1. substitutional Cl on the Ni site at the Σ3 (112)[1-10] symmetric tilt grain boundary of CsCl-type NiAl, most open Ni substitutional site, solute coverage 1/0.80 nm⁻²: DFT (r2SCAN) (remark: not checked against measurements) energy of the segregated solute minus that of the solute on a substitutional site in bulk NiAl -0.09 eV